At the HISS level, the N$_\text{C}$ defect (site 1 of 2) in ZrTi$_{5}$C$_{6}$ (C2/m) (1 in 18) shows an average DOS within approximately ±0.4 eV of the Fermi level of 0.092 states/eV per atom. According to HSE06, the neutral V$_\text{Li}$ defect in K$_{2}$Li$_{2}$SSe (P4mm) (24-atom cell) has a calculated largest eigenvalue gap in the neighborhood of the Fermi level of 3.349 eV, a calculated energy separation between the highest filled and lowest empty states of 0.128 eV, a total magnetic moment per cell of 1 μB and a highest spin moment of any atom of 0.268 μB. At the PET-OMat-S (machine-learned potential) level, the (10-10) surface of WCr2 (P63/mmc) (8.2 Å film) shows a surface energy σ of 3.2 J/m². At the r²SCAN level, Cs$_{2}$WOCl$_{5}$ (I4mm) shows an enthalpy of formation of -1.8 eV atom⁻¹. At the PET-OMat-S (machine-learned potential) level, AuIn (P6$_{3}$/mmc) shows a V/N of 24 A^3/atom. According to PBEsol, the Cd$_\text{In}$ defect in NaAg$_{2}$InCl$_{6}$ (R3) (14.3% Cd) has a total magnetic moment per cell of 0.997 μB and a highest spin moment of any atom of 0.091 μB. At the r2SCAN+rVV10 level, the neutral V$_\text{Tl}$ defect in TlCdZrF$_{7}$ (Cmcm) (40-atom cell) shows a total magnetic moment per cell of 1 μB and a highest spin moment of any atom of 0.404 μB. According to r²SCAN, the (001) surface of Zr2RhAu6 (C2/m) (18.7 Å film) has a vacuum work function of 4.7 eV. According to r2SCAN+D3(BJ), MoVS$_{3}$Se (P3m1) has an a of 3.203 Å and a cell length c of 24.70 Å. At the r²SCAN level, a (110)-oriented LaAuSn surface (F-43m) (9.7 Å film) shows an electron affinity χ of 3.3 eV. At the PBEsol level, a (11-20)-oriented CsScMnBr$_{6}$ surface (P312) (3.4 Å film) shows an ionization potential of 5.5 eV. According to r²SCAN, Al substituting for Ge in Zr5SnGe2 (Fmmm) (1 in 8) has an energy of substitution of 1.1 eV.